compound, system, method, remark, thermochemical threshold energy at 0 K [eV]
electron-impact ion-pair formation from gas-phase InHF2 giving InF2⁺ and H⁻, -, CCSD(T)//ωB97X-D3(BJ), not checked against measurements, 11.23
gas-phase negative ion formation via e⁻ + PtF3 → PtF2⁻ + F, -, r²SCAN-D4//ωB97X-D3(BJ), not checked against measurements, -0.48
gas-phase negative ion formation via e⁻ + RuCl2Br → RuCl2⁻ + Br, -, PBE0-D3(BJ)//ωB97X-D3(BJ), not checked against measurements, -0.48
the gas-phase dissociative electron attachment e⁻ + MoCl3(NCMe)2 → MoCl2(NCMe)2 + Cl⁻, NCMe: acetonitrile, PBE0-D3(BJ)//ωB97X-D3(BJ), not checked against measurements, -0.12
gas-phase ion-pair formation e⁻ + InMe(SMe) → InMe⁺ + SMe⁻ + e⁻, -, ωB97M-V//ωB97X-D3(BJ), not checked against measurements, 7.16
gas-phase dissociative ionization e⁻ + SiMe2(nPr) → SiMe(nPr) + CH3⁺ + 2 e⁻, -, ωB97M-V//ωB97X-D3(BJ), not checked against measurements, 12.30
gas-phase dissociative ionization e⁻ + GeMe3(OSiMe3) → GeMe3⁺ + OSiMe3 + 2 e⁻, -, r²SCAN-D4//ωB97X-D3(BJ), not checked against measurements, 10.90
the gas-phase dissociative ionization e⁻ + SiMe3(SH) → SiMe3 + SH⁺ + 2 e⁻, -, ωB97M-V//ωB97X-D3(BJ), not checked against measurements, 14.50
gas-phase ion-pair formation e⁻ + Ir(hfac)(C2H4)2 → Ir(C2H4)2⁺ + hfac⁻ + e⁻, hfac: hexafluoroacetylacetonato, r²SCAN-D4//ωB97X-D3(BJ), not checked against measurements; a ground state's spin is unsure, 7.58
gas-phase dissociative ionization e⁻ + SnMe(SiH3) → SnMe + SiH3⁺ + 2 e⁻, -, PBE0-D3(BJ)//ωB97X-D3(BJ), not checked against measurements, 10.39
the gas-phase dissociative electron attachment e⁻ + GaO → Ga + O⁻, -, B2GP-PLYP-D3(BJ)//ωB97X-D3(BJ), not checked against measurements, 2.62
the gas-phase dissociative electron attachment e⁻ + MeSH → CH2SH⁻ + H, parent molecule: methanethiol, ωB97M-V//ωB97X-D3(BJ), not checked against measurements, 3.47